Calculated properties

PBEsol predicts that the Ba-Ca-Mg-In compound BaCaMg$_{2}$In$_{2}$ (#164) (remark: without LO-TO splitting) has a highest-frequency Γ mode without LO–TO splitting of 237 cm⁻¹. rVV10 predicts that CuC$_{2}$NH$_{2}$Br (#2) (under biaxial strain of +1.2% in the (010) plane) (remark: without LO-TO splitting) has a highest-frequency Γ mode without LO–TO splitting of 3108 cm⁻¹.